Computed values

WNb (space group P4/nmm), superlattice, 2/2 stacking
functional: r2SCAN+D3(BJ)-ATM
volume: 17 Å³ per atom

In2GaAlSb2As2 (space group Pmm2), 2 + 2 superlattice
functional: PET-MAD-S 1.6 (machine-learned potential)
energy of formation: -0.3 eV per atom

InBiSeTe₂, sheet, 180°-twisted bilayer, Te-on-Se stacking
functional: PBE+D3(BJ)
remark: doubtful
ionization potential: 5.4 eV

GaInTe₂, sheet, bilayer, 180° twist, Te on top of Te
functional: PBEsol+D3
remark: doubtful
electron affinity: 4.0 eV

Sn₂LaNaO₆ (space group P4/mmm)
functional: DFT (PBEsol)
density: 6.226 g/cm³
mean distance to the nearest neighbour: 2.175 Å
lattice constant a: 4.021 Å
lattice constant c: 8.173 Å
mean distance from Sn to its 6 nearest neighbours: 2.037 Å

Sn₅PbLa₂ (space group Pmmm)
functional: DFT (r2SCAN)
remark: doubtful
density of states within about 0.4 eV of the Fermi level: 0.518 states/eV per atom

BiAsSe₂Te, sheet
functional: DFT (r2SCAN)
remark: doubtful: it includes the strain energy of another functional's geometry
energy of formation: -0.2 eV per atom

Bi₂S₃, sheet
functional: PET-MAD-S 1.6+D3(BJ) (machine-learned potential)
energy of formation: -0.4 eV per atom

Si₃H, sheet, two monolayers in the same orientation, hydrogen above silicon
functional: DFT (LDA)
ionization potential: 4.7 eV

TiSnSe4 (space group I-4), 1 + 1 superlattice
functional: SevenNet-l3i5 (machine-learned potential)
energy of formation: -0.6 eV per atom

SnSb2Te4, sheet
functional: PET-MAD-S 1.6 (machine-learned potential)
remark: doubtful: it includes the strain energy of another functional's geometry
energy of formation: -0.2 eV per atom

TlYAuAgO₄ (space group P3m1), superlattice, 1/1 stacking
functional: AM05
remark: doubtful
density of states within about 0.4 eV of the Fermi level: 0.102 states/eV per atom

Cu₂Li₄GeSb (space group P4̄m2), superlattice, 1/1 stacking
functional: DFT (PBE)
energy of formation: -0.4 eV per atom

Ag2InGaSe4 (space group P2221), 2 + 2 superlattice
functional: DFT (PBE)
remark: doubtful: it includes the strain energy of another functional's geometry
energy of formation: -0.4 eV per atom

GaInSSe, sheet
functional: r2SCAN+D3(BJ)
remark: doubtful
electron affinity: 4.3 eV

Ru₃ScC (space group Pm3̄m)
functional: MS2
remark: doubtful
density of states within about 0.4 eV of the Fermi level: 0.519 states/eV per atom

SnSe2, sheet, two layers, parallel, Se over Se
functional: HSE06@PBE
calculated band gap: 1.4 eV

MoWS₂Se₂ (space group P3m1)
functional: DFT (LDA)
mean electron mass: 0.50 electron masses

Cu₂PtCo (space group P4mm)
functional: SCAN
net moment: 0.5 μB per atom

FeRuNbSc (space group P4mm)
functional: DFT (LDA)
remark: doubtful
largest spin moment on one atom: 0.000 μB

HgTlPt₂Mg₂Si₂ (space group P3m1), superlattice, 3/3 stacking
functional: DFT (PBE)
density of states within about 0.4 eV of the Fermi level: 0.363 states/eV per atom

Sn₂SiGeC₄ (space group P4̄m2), superlattice, 1/1 stacking
functional: DFT (PBEsol)
volume: 13 Å³ per atom

NbS₂, sheet, 180°-twisted bilayer, S-on-Nb stacking
functional: DFT (LDA)
work function: 6.3 eV

MoS₂, sheet, 180°-twisted bilayer, S-on-Mo stacking
functional: PBE+D3(BJ)
lattice constant a: 3.150 Å
mean distance to the nearest neighbour: 2.401 Å
height between the outermost atoms: 9.196 Å
spacing of the two layers' centres: 6.060 Å

NbTaAsP (space group Pmm2), superlattice, 4/4 stacking
functional: DFT (PBEsol)
mean distance from Ta to its 6 nearest neighbours: 2.562 Å

TaS2, sheet, two layers, parallel, S over S
functional: PBE+D3(BJ)
lattice constant a: 3.307 Å
mean distance to the nearest neighbour: 2.469 Å
height between the outermost atoms: 9.625 Å
spacing of the two layers' centres: 6.486 Å

NbScSi₂ (space group Pmn2₁)
functional: DFT (PBE)
energy of formation: -0.7 eV per atom

TaLiS₃ (space group R3c)
functional: PBE0@PBE
calculated band gap: 1.9 eV

Cd4BiAsCl2 (space group P3m1), 1 + 1 superlattice
functional: RPBE
volume: 36 Å³ per atom

InBSb2 (space group P-4m2)
functional: PBE+D3(BJ)
energy of formation: 0.4 eV per atom

Cd2PCl (space group P3m1)
functional: PET-MAD-S 1.6 (machine-learned potential)
volume: 28 Å³ per atom

Ga₂InScO₆ (space group P6̄m2), superlattice, 2/2 stacking
functional: DFT (PBE)
volume: 12 Å³ per atom